crystal  symmetry  case  theory  remark  result  measured
HfZr$_{2}$PtSe$_{8}$ (hafnium zirconium platinum selenide)  Pm, monoclinic  -  r²SCAN+D3(BJ)  -  energy relative to the P2/m order -4.457 meV/atom  -
intermetallic Nb$_{2}$IrAl$_{5}$  C2/m, monoclinic  -  DFT (PBEsol)  without LO-TO splitting  highest zone-center phonon frequency 381 cm-1  -
As$_{2}$Se$_{2}$SnTe$_{2}$  I$\bar{4}$m2, tetragonal  -  DFT (PBEsol)  -  volume 26.2 Å³/atom  -
intermetallic VMo$_{2}$  I4/mmm, tetragonal  -  DFT (r2SCAN)  -  volume 14.8 Å³/atom  -
Hg$_{3}$Zn$_{2}$S$_{5}$ (mercury zinc sulfide)  I$\bar{4}$m2, tetragonal  -  MACE-MPA-0 (machine-learned potential)  -  bulk modulus 55 GPa  -
CoFe2Se4  C2/m  -  DFT (PBEsol)  -  bulk modulus 95 GPa  -
Bi$_{2}$O$_{7}$Si$_{2}$  C2/m, monoclinic  (001) in-plane biaxial strain of +0.5%  DFT (PBEsol)  -  mean electron effective mass 0.74 m_e  -
Ru3Cu2Co7  P3m1  -  DFT (PBEsol)  -  volume 11.4 Å³/atom  -
RbZrBr3  P63/mmc  -  rev-vdW-DF2  -  density of states within about 0.2 eV of the Fermi level 0.572 states/eV per atom  -
TiHfN$_{2}$ (titanium hafnium nitride)  R$\bar{3}$m, rhombohedral  under 8 GPa  optB88-vdW  -  density of states within about 0.2 eV of the Fermi level 0.394 states/eV per atom; mean Fermi velocity 6.360 10⁵ m/s  -
Al$_{2}$FeIr$_{2}$MnSc$_{2}$  P$\bar{4}$m2, tetragonal  -  rVV10  -  formation energy -0.60 eV/atom  -
Ti2Mn2VFeAl2  P-4m2  -  optB86b-vdW  doubtful  density of states within about 0.2 eV of the Fermi level 1.198 states/eV per atom; spin polarisation near the Fermi level 8.30 %; largest spin moment on one atom 2.360 μB  -
La$_{6}$UO$_{12}$ (lanthanum uranium oxide)  R$\bar{3}$, rhombohedral  (0001) in-plane biaxial strain of +1.5%  HISS  -  calculated band gap 4.55 eV  -
Hg$_{4}$SeSnTe$_{4}$  Imm2, orthorhombic  -  DFT (PBEsol)  without LO-TO splitting  highest zone-center phonon frequency 145 cm-1  -
HfMo$_{2}$VN$_{4}$ (hafnium molybdenum vanadium nitride)  Cm, monoclinic  -  DFT (PBEsol)  -  formation energy -0.92 eV/atom  -
NiPd5Si3  I-4m2  -0.5% uniaxial strain along [100]  r²SCAN+rVV10  -  density of states within about 0.2 eV of the Fermi level 0.457 states/eV per atom; energy relative to the unstrained cell 0.228 meV/atom; uniaxial stress, positive in tension -0.825 GPa  -
beta-silicon carbide  -  (111) in-plane biaxial strain of +2%  DFT (PBEsol)  -  static dielectric constant 10.6  unstrained SiC (3C, F-43m): static permittivity 9.7 (300 K)
In3GaTe4  -  sheet, -0.75% uniaxial strain along a shortest lattice vector  HSE06@PBE  -  calculated smallest direct gap 2.050 eV  -
VWRu2Ni4Si10  C2  -  hybrid DFT (HSE06)  doubtful: it includes the strain energy of another functional's geometry  formation energy -0.36 eV/atom  -
BaS$_{4}$Se$_{2}$Ta$_{2}$  Cm, monoclinic  under 1 GPa  DFT (r2SCAN)  -  volume 27.4 Å³/atom  -
intermetallic Pd$_{2}$AuSn  P4/mmm, tetragonal  -  TM  -  formation energy -0.44 eV/atom  -
intermetallic FeCo$_{2}$Ni  I$\bar{4}$m2, tetragonal  -  PBEsol+DMFT  -  largest lasting moment of a d shell in the paramagnet 1.947 μB; largest instantaneous moment of a d shell 2.436 μB  -
intermetallic Nb$_{7}$Cu  I4/mmm, tetragonal  -  DFT (r2SCAN)  -  lattice constant a 4.598 Å; lattice constant c 13.12 Å; density 8.547 g/cm³; mean distance to the nearest neighbour 2.806 Å; shortest distance from Cu to its first shell of neighbours 2.815 Å; longest distance from Cu to its first shell of neighbours 2.815 Å  -
CaAuP  P63/mmc  -  MACE-MPA-0 (machine-learned potential)  -  formation energy -0.89 eV/atom  -